Computed values

With PBEsol, we obtain for Pb₇SeTe₆ (space group P1̄) a theoretical largest gap near E_F of 0.548 eV and a theoretical energy of the lowest unoccupied state relative to the highest occupied state of 0.548 eV.
With PBEsol, we obtain for neutral V_I in Rb₂ThCl₂I₄ (space group C2/m) (36-atom cell) a total spin magnetic moment of the cell of 1 μB and a largest local magnetic moment (spin contribution) of 0.286 μB.
With r²SCAN, we obtain for the (1 0 0) K₃OBr surface (space group P4/mbm) (14.5 Å film) an ionization potential (IP) of 1.5 eV.
With HSE06, we obtain for AlSiS₃ (space group P3̄1m) a formation energy per atom of -0.9 eV/atom.
With rMS-RPBEl, we obtain for a neutral O interstitial in HfRh2Cu (space group P4/mmm) (32-atom cell) a DOS near E_F (about ±0.4 eV) of 0.737 states/eV per atom.
With SevenNet-l3i5 (machine-learned potential), we obtain for a neutral In vacancy in InGa2As2Sb (space group Cm) (36-atom cell, from the pure elements) a ΔE_f of 1.6 eV.
Calculations on the (110) surface of Pd2Au2Ag3 (space group C2/m) (7.3 Å film) with optB88-vdW yield an electron work function of 5.2 eV.
With r²SCAN, we obtain for the (100) surface of Pd5Ni7 (space group C2/m) (5.8 Å film) a DOS near E_F (about ±0.2 eV) of 0.852 states/eV per atom, a spin polarisation near the Fermi level of -69.28 % and a largest local magnetic moment (spin contribution) of 1.178 μB.
With LDA, we obtain for Ca2ZnO3 (space group Cmc21) a m_e* of 0.41 m0.
With HSE06, we obtain for the (1 0 0) Cs₂PbCl₂Br₂ surface (space group I4/mmm) (5.6 Å film) a mean NN distance of 3.011 Å, a z_max − z_min of the slab's atomic positions of 2.892 Å and a minimum interatomic distance of 2.671 Å.
With LDA, we obtain for intermetallic CaMgAl (space group P6̄2m) (remark: doubtful: it includes the strain energy of another functional's geometry) a formation energy per atom of -0.2 eV/atom.
Calculations on Ta_V (site 1 of 2) in ordered WVS₃.₅Se₀.₅ (space group P1) (1 in 4) with rVV10 yield a DOS near E_F (about ±0.4 eV) of 0.269 states/eV per atom, a spin polarisation near the Fermi level of -33.73 %, a total spin magnetic moment of the cell of 3.396 μB and a largest local magnetic moment (spin contribution) of 0.894 μB.
With PBEsol, we obtain for intermetallic NbAu₄ (space group I4/m) an elastic stiffness c33 of 217.1 GPa, an elastic stiffness c44 of 42.92 GPa, a ν_VRH of 0.421, a longitudinal sound velocity v_l (polycrystalline) of 3.672 km s⁻¹, a transverse sound velocity v_t of the polycrystalline aggregate of 1.358 km s⁻¹ and an elastic Debye temperature θ_D of 178.7 K.
Calculations on the (1 1 0) intermetallic Mg₂Zn₃Al₂ surface (space group C2/m) (11.1 Å film) with optB88-vdW yield a DOS near E_F (about ±0.2 eV) of 0.345 states/eV per atom.
With r²SCAN, we obtain for the (0 1 0) In₃NP₂ surface (space group Imm2) (11.9 Å film) a surface formation energy of 0.7 J/m^2.
Calculations on CsKAcBiTe₄ (space group P2/m) with LDA (remark: doubtful: it includes the strain energy of another functional's geometry) yield a ΔH_mix relative to K₂AcBiTe₄ (P2/m) and Cs₂AcBiTe₄ (P2/m) of 26.37 meV atom⁻¹.
With HISS, we obtain for the (112̄0) face of yttrium scandium copper oxide (YScCu₂O₄) (space group P3̄m1) (6.7 Å film) an ionization potential (IP) of 5.4 eV.
With PET-MAD-S 1.6 (machine-learned potential), we obtain for Ag_W in tungsten digermanide (space group I4/mmm) (1 in 9) an energy of substitution of 2.4 eV.
Calculations on La4CoPd (space group P2/m) with LDA yield a DOS near E_F (about ±0.4 eV) of 1.097 states/eV per atom.
With HSE06, we obtain for the (112̄0) intermetallic Sc₄Ag₂CuAl surface (space group R3̄m) (9.5 Å film) (remark: doubtful: it includes the strain energy of another functional's geometry) a surface formation energy of 1.3 J/m^2.
With PET-OMat-S (machine-learned potential), we obtain for Pd6Ge2S (space group P-62m) a formation energy per atom of -0.4 eV/atom.
Calculations on NiSi (space group Pmmn) with MS0 yield a DOS near E_F (about ±0.4 eV) of 0.257 states/eV per atom.
Calculations on Pb_Si in yttrium copper silicide (YCuSi) (space group P4/nmm) (1 in 8) with PBEsol yield an energy of substitution of 1.1 eV.
Calculations on double perovskite LiLa₂SbO₆ with HSE06 yield a theoretical energy band gap of 6.1 eV.